compound  space group  theory  calculated direct band gap [eV]
Si4O5(BO3)2  P1  HSE06 hybrid DFT  7.77